1. Al3Sc2In2N7 in I4/mmm, -0.75% biaxial strain in the (001) plane: DFT (r2SCAN) effective mass of electrons 0.33 m_0
2. C$_{2}$H$_{8}$FN$_{4}$O$_{4}$P in Cc, under uniaxial strain of -0.8% in the [001] direction: r²SCAN+D3(BJ) (remark: doubtful) effective mass of electrons 3.38 m_0
3. SnZnSi2O6 in R3: TM effective mass of electrons 0.94 m_0
4. C$_{6}$H$_{8}$O$_{4}$ in P1: DFT (LDA) (remark: doubtful) effective mass of electrons 2.66 m_0
5. ScGa$_{2}$AlN$_{4}$ in Pmm2: r²SCAN+rVV10 effective mass of electrons 0.29 m_0
6. Li2BaSiO4 in I-42m: PBEsol+D3(BJ) effective mass of electrons 0.50 m_0
7. C$_{10}$H$_{8}$Cl$_{2}$F$_{2}$N$_{2}$Pt in P$\bar{1}$, 0.5 GPa: HSE06+D3(BJ) effective mass of electrons 2.67 m_0
8. NaLiSc2S4 in P3m1: MN15-L effective mass of electrons 0.91 m_0